rhombohedral tin hexathiohypodiphosphate in R-3, No. 148 was studied in optB86b-vdW, where its ρ_calc equals 3.40 g/cm³ and its energy above the lowest-energy combination of other phases equals 54 meV/atom. In experiments on Sn2P2S6 (monoclinic, second modification), the density is 3.56 g/cm³.
Within r2SCAN+rVV10, trigonal In13N3 in P3m1, No. 156 is found to have a ρ_calc of 7.17 g/cm³, a cohesive energy (E_coh) of 3.05 eV atom⁻¹ and a density of states at the Fermi level of 0.27 per eV per atom.
Within r2SCAN, orthorhombic GaY3S6 in Cmc2_1, No. 36 is found to have a ρ_calc of 3.83 g/cm³, an energy above the lowest-energy combination of other phases of -8 meV/atom and a cohesive energy (E_coh) of 5.31 eV atom⁻¹.
Within r2SCAN, Ca2ZnBiAs in Cmc21 is found to have a ρ_calc of 5.32 g/cm³, an energy above the lowest-energy combination of other phases of 22 meV/atom and a cohesive energy (E_coh) of 3.11 eV atom⁻¹.
Within r2SCAN, ilmenite NaBiO3 in R-3 is found to have a ρ_calc of 6.49 g/cm³, an energy above the lowest-energy combination of other phases of -20 meV/atom and a cohesive energy (E_coh) of 3.65 eV atom⁻¹. As measured, it has a density of 6.5 g/cm³ (given as relative density).
cubic Al3Rh4Mg in Im-3m, No. 229 was studied in r2SCAN, where its ρ_calc equals 7.98 g/cm³, its energy above the lowest-energy combination of other phases equals 6 meV/atom, its cohesive energy (E_coh) equals 5.34 eV atom⁻¹ and its density of states at the Fermi level equals 0.18 per eV per atom.
CaNBr in C2/m was studied in r2SCAN+rVV10, where its ρ_calc equals 3.43 g/cm³, its energy above the lowest-energy combination of other phases equals 57 meV/atom and its cohesive energy (E_coh) equals 4.30 eV atom⁻¹.
Within r2SCAN+rVV10, rhombohedral CuSc3C in R-3c, No. 167 is found to have a ρ_calc of 4.05 g/cm³, an energy above the lowest-energy combination of other phases of 47 meV/atom, a cohesive energy (E_coh) of 5.31 eV atom⁻¹ and a density of states at the Fermi level of 0.96 per eV per atom.
Within r2SCAN+rVV10, rhombohedral W2PbTl2O8 in R-3m, No. 166 is found to have a ρ_calc of 8.22 g/cm³, an energy above the lowest-energy combination of other phases of 34 meV/atom and a cohesive energy (E_coh) of 5.53 eV atom⁻¹.
K2SnCl6 in P21/c was studied in r2SCAN+rVV10, where its ρ_calc equals 2.79 g/cm³, its energy above the lowest-energy combination of other phases equals -121 meV/atom and its cohesive energy (E_coh) equals 3.26 eV atom⁻¹. Experiment gives K2SnCl6 (Fm-3m) a density of 2.7 g/cm³ (specific gravity).
Within PBE, cubic Sn2Pd in Fm-3m, No. 225 is found to have a ρ_calc of 8.12 g/cm³, an energy above the lowest-energy combination of other phases of -18 meV/atom, a cohesive energy (E_coh) of 3.73 eV atom⁻¹ and a density of states at the Fermi level of 0.40 per eV per atom.
Within r2SCAN, cubic AlMoOs2 in Fm-3m, No. 225 is found to have a ρ_calc of 14.62 g/cm³, an energy above the lowest-energy combination of other phases of 92 meV/atom, a cohesive energy (E_coh) of 6.55 eV atom⁻¹ and a density of states at the Fermi level of 0.46 per eV per atom.